First-principles data

1. amorphous InGaZnO4, reaction Ga-O + CH3OH → Ga-OCH3 + H-O of one molecule with one Ga-O bond, at one 1.86 Å bond picked as typical, with the attacked Ga bonded to 5 O, and the leaving O to 2 Ga, 1 In and 1 Zn at angles of 91°, 100° and 158° to the bond: PBE0-D3(BJ) on r2SCAN+rVV10 geometries (remark: a learned potential made the glass; the attacked bond doesn't fully break) theoretical zone-centre energy gap of the cell at the reaction's saddle point 3.06 eV, theoretical Γ-point band gap of the product supercell 2.98 eV
2. Nb2O5 in non-crystalline form, reaction Nb-O + H2S → Nb-SH + H-O of one molecule with one Nb-O bond, at one 1.94 Å bond picked as typical, with the attacked Nb bonded to 7 O, and the leaving O to 2 Nb at an angle of 166° to the bond: r2SCAN+rVV10 (remark: a learned potential made the glass) theoretical supercell bandgap at the Γ point prior to insertion of the molecule 3.07 eV, theoretical cell bandgap at the Γ point with the molecule adjacent, prior to reaction 2.64 eV
3. HfAl2O5 in non-crystalline form, reaction Al-O + H2 → Al-H + H-O of one molecule with one Al-O bond, at one 1.79 Å bond picked as typical, with the attacked Al bonded to 4 O, and the leaving O to 1 Al and 2 Hf at angles of 120° and 128° to the bond: PBE0-D3(BJ) on r2SCAN+rVV10 geometries (remark: a learned potential made the glass) theoretical supercell bandgap at the Γ point prior to insertion of the molecule 6.43 eV, theoretical cell bandgap at the Γ point with the molecule adjacent, prior to reaction 6.46 eV
4. La2Si2O7 in non-crystalline form, reaction Si-O + H2S → Si-SH + H-O of one molecule with one Si-O bond, at one 1.58 Å bond picked for a low product, with the attacked Si bonded to 4 O, and the leaving O to 1 Si and 2 La at angles of 103° and 147° to the bond: r2SCAN+rVV10 (remark: a learned potential made the glass; the molecule falls apart with no barrier; the attacked bond doesn't fully break) theoretical Γ-point band gap of the product supercell 4.10 eV
5. porous organosilicate glass (SiCOH) with two methyl groups to three Si (modelled as Si27C18O45H54), reaction Si-CH3 + H2S → Si-SH + CH4 of one molecule with one Si-CH3 bond, at one 1.84 Å bond picked as typical, with the attacked Si bonded to O at 1.62, O at 1.62, O at 1.64 and C at 1.84 Å, and the leaving C to H at 1.09, H at 1.09, H at 1.09 and Si at 1.84 Å at angles of 111°, 111° and 111° to the bond: PBE0-D3(BJ) on r2SCAN+rVV10 geometries (remark: the glass is a bond-switching model) theoretical supercell bandgap at the Γ point prior to insertion of the molecule 7.77 eV, theoretical cell bandgap at the Γ point with the molecule adjacent, prior to reaction 6.43 eV, theoretical zone-centre energy gap of the cell at the reaction's saddle point 5.75 eV, theoretical Γ-point band gap of the product supercell 6.62 eV
6. La2Hf2O7 in non-crystalline form, reaction La-O + NH3 → La-NH2 + H-O of one molecule with one La-O bond, at one 2.55 Å bond picked as typical, with the attacked La bonded to 8 O, and the leaving O to 1 Hf and 3 La at angles of 90°, 102° and 103° to the bond: PBE0-D3(BJ) on r2SCAN+rVV10 geometries (remark: a learned potential made the glass) theoretical supercell bandgap at the Γ point prior to insertion of the molecule 6.05 eV, theoretical Γ-point band gap of the product supercell 5.90 eV
7. phosphosilicate glass with one P to eight Si (modelled as Si32P4O74), reaction Si-O + H2S → Si-SH + H-O of one molecule with one Si-O bond, at one 1.61 Å bond picked as typical, with the attacked Si bonded to 4 O, and the leaving O to 2 Si at an angle of 158° to the bond: PBE0-D3(BJ) on r2SCAN+rVV10 geometries (remark: the glass is a bond-switching model) theoretical supercell bandgap at the Γ point prior to insertion of the molecule 7.79 eV, theoretical cell bandgap at the Γ point with the molecule adjacent, prior to reaction 6.34 eV, theoretical zone-centre energy gap of the cell at the reaction's saddle point 6.42 eV, theoretical Γ-point band gap of the product supercell 6.59 eV
8. As2Se3 in non-crystalline form, reaction Se-Se + H2O → Se-OH + H-Se of one molecule with one Se-Se bond, at one 2.36 Å bond picked for a low transition state, with the attacked Se bonded to 1 Se and 1 As, and the leaving Se to 1 Se and 1 As at an angle of 99° to the bond: PBE0-D3(BJ) on r2SCAN+rVV10 geometries (remark: a learned potential made the glass; a higher saddle may lie on the way) theoretical zone-centre energy gap of the cell at the reaction's saddle point 2.66 eV